First-principles data

- atomic N adsorbed on hydroxylated monoclinic HfO2(-111), with 2.3 terminal OH, 2.3 bridging OH and 2.3 H2O per nm², adsorbate surface density 0.76 × 10¹⁸ m⁻²: r2SCAN+rVV10 (remark: at best metastable, as a reacted form is lower in r2SCAN+rVV10; a bond of the surface opens) shortest bond from adsorbate N to surface Hf 2.18 Å, shortest bond from adsorbate N to surface O 1.34 Å